DFT results

formula	space group	method	result
Sr2IrCu	R3m	MACE-MPA-0 (machine-learned potential)	bulk modulus B 25 GPa
BaClBr	P4/nmm, #129	DFT (r2SCAN)	mean clamped-ion dielectric constant 2.932; static refractive index n(0) averaged over directions 1.712; Δn (ne − no) -0.006